Computed values

vdW-DF-cx run on NaBa3S3Br [R3m, no. 160], species: H2O finished: energy released on H2O uptake = 0.68 eV per molecule, relative mass taken up as H2O in the first step = 0.0 %
r²SCAN run on Li2Mg4S5 [P-3m1], species: H2O O2 finished: energy released on H2O uptake = 0.85 eV per molecule, relative mass taken up as H2O in the first step = 13.3 %, energy released on O2 uptake = 5.18 eV per molecule, relative mass taken up as O2 in the first step = 23.6 %
r²SCAN run on Cs2ZnSiO4 [I-4, no. 82], species: H2O finished: energy released on H2O uptake = 0.91 eV per molecule, relative mass taken up as H2O in the first step = 6.4 %